1. monoclinic La2CrO6 in C2/c, no. 15: r2SCAN meta-GGA per-atom electron population of the occupied La(5d) states 1.1, barycentre of the filled part of the La 5d band referenced to the valence band edge Ev -1.83 eV, per-atom electron population of the occupied La(4f) states 0.2, barycentre of the filled part of the La 4f band referenced to the valence band edge Ev -0.95 eV, per-atom electron population of the occupied Cr(3d) states 3.9, barycentre of the filled part of the Cr 3d band referenced to the valence band edge Ev -4.47 eV
2. orthorhombic FrGaP in Immm, no. 71: r²SCAN+rVV10 real permittivity ε′ at 633 nm 6.9, imaginary relative permittivity (2nk) at 633 nm 2.3